DFT results

[DFT (PBEsol)] CrAu4 (space group I4/m), spins 120° spiral: mean nearest-neighbour (NN) spacing = 2.825 Å
[LC-ωPBE] ordered GaTe0.25S0.75 (space group Pm), +3.38% shear strain between [100] and [010]: computed bandgap = 6.58 eV